Within r²SCAN, Ni<sub>7</sub>MgP<sub>2</sub> (#139) is found to have a width of hyperbolic range of 0.00 eV and a mean interband ε2 from 800 to 2500 nm of 39.